Calculated properties

amorphous InZnO_x (In/Zn = 1/1), O atom (bonded to 1 In and 3 Zn; 3.69 Å from the defect) at interstitial H (charge -1; as a hydroxyl; nearest metals In at 2.6 Å, Zn at 2.6 Å, In at 2.6 Å, In at 2.9 Å and Zn at 2.9 Å) by r2SCAN meta-GGA (remark: not checked against measurements; a learned potential made the glass; metals trap two of the electrons, and in HSE06 such forms are almost never as stable as charge +1; includes a lasting rearrangement of the glass; without the cell's charged background, about 0.2 eV higher per unit of positive charge; with the core hole its sign may differ) => O 1s binding energy shift without final-state effects, relative to the O average in the defect-free film 0.28 eV, initial-state O 1s core-level binding energy shift relative to the same atom in the defect-free structure -0.05 eV
bare Ni(111), ordered monolayer of the sulfonic acid C12H26O3S (R-SO3H → RSO3* + ½ H2, R = dodecyl), 4.81 molecules per nm², 1 per cell by rev-vdW-DF2 (remark: this kind of calculation missed its lab check) => z_max(molecules) − z_max(uncoated surface), excluding H atoms 16.4 Å
transfer of one hydrogen atom from (CH3)3CNH2* to the surface, leaving CH3C(CH2)(CH3)NH2*, on Mo(110) initially covered with 2.3 Cp rings/nm², periodic surface cell of 1.75 square nanometres by harmonic transition-state theory on RPBE//rev-vdW-DF2 (remark: any barrier to entering the layer is left out; may be too fast, as any rise to the separated fragments isn't counted) => log10(sr) at 300 °C, with sr the reactive sticking coefficient without blocking by the layer -17.1
α-cristobalite SiO2(101) with 4.9 single silanols per nm², reaction O-Ta(NMe2)4* + OH → O-Ta(NMe2)3(OH)* + NMe2 (ligand's substitution by a radical; following O-H* + Ta(NMe2)5 → O-Ta(NMe2)4* + HNMe2; the grafted Ta is bonded to one O of the surface), 1.63 nm² cell by r2SCAN+rVV10 (remark: not checked against measurements; a lower path may exist; an electron probably moves on adsorption; the saddle may be that of another motion; the surface has already gained unpaired spins) => Ea (relative to the adsorbed state) 1.00 eV, overall energy barrier including desorption (largest rise from any state to a later one) 1.12 eV
monoclinic HfO2(-111) hydroxylated to 2.3 bridged and 2.3 terminal OH groups/nm², surface Hf atom (bonded to 6 O, and to I of the adsorbate; 1.8 Å below the adsorbate-free surface's top heavy atom; one of 2 alike) beside reacted SiI4 (split into I3Si (on Hf and O) and I (on Hf)), surface concentration Γ = 0.76 nm⁻² by HSE06 ΔSCF on r2SCAN+rVV10 geometries (remark: its lab check passed, but had no case like this; its calibration, in a metal, may not carry over; other products may be lower; less sure for a transition metal in a compound) => EB(Hf 4f7/2) (adsorbate-free surface E_vac = 0, calibrated to one experimental line) 21.30 eV
thermal ALD of CoSi on Co/Si-terminated CoSi(100) from Co(iPr-amd)2, then SiH3CH3, doses: 10 Pa for 2 s then 100 Pa for 10 s, with 5 s purges, iPr-amd: N,N'-diisopropylacetamidinate by a mean-field microkinetic model on r2SCAN+rVV10//rev-vdW-DF2 (worse than guessing on published processes) (remark: this model missed its lab check; growth from the precursor alone may be false; the precursor already loosens a ligand as it lands; the model has no sink for the precursor's carbon, so any that stays limits growth; the precursor may be bound too weakly, as this method favours another spin; the slab's lower magnetic state isn't used; no growth of CoSi, with solid C favoured; that may be false, as this functional puts deposition too far uphill) => net Co growth per cycle at 400 °C 0.00 atoms/nm², net Si growth per cycle at 400 °C 0.00 atoms/nm²
reaction Ti(CH3CH(CH3)O)* → Ti(CH3C(CH3)O)* + H* on Si/Ti-terminated C54-TiSi2(131) (axes a < b < c) by optB88-vdW//rev-vdW-DF2 (remark: this method puts whole depositions too far uphill) => reaction energy E_rxn, non-interacting separate adsorbates 0.39 eV
C dangling-bond centre (C adatom over second-layer C, three Si neighbours) near the SiO2 interface of polar-face 4H-SiC, 0.5 Å into the amorphous SiO2 from interface 1, the Si face, (0001), of 4H-SiC against SiO2, total charge 0, reaction: C• + HF → C-F + H by HSE06 hybrid DFT (remark: one path at one site in one model; the released atom ends up bonded, not free; an end point may not be fully relaxed; not checked against measurements) => final-state energy on the reaction path, measured from the unreacted neutral dangling bond and isolated HF -0.55 eV